First-principles data

Formula, System, Functional, Remark, Polar displacement of the metals along the metal-oxygen chain axis [Å]
an NbOI2-type monolayer of NbOBr2, "at -4% biaxial strain, relaxed from a polar start", LDA, the same calculation in r2SCAN+rVV10 missed its lab check; it has no polar well, 0.000